Calculations on Mg4IrCu [I422] with DFT-HSE06 yield a lowest zone-centre optic mode frequency (negative when imaginary) of 96.03 cm⁻¹.
Calculations on ordered PdIn0.5Al0.5 [P4/mmm] with optB88-vdW (remark: without LO-TO splitting) yield a maximum zone-center phonon frequency (no LO-TO splitting) of 258 cm⁻¹.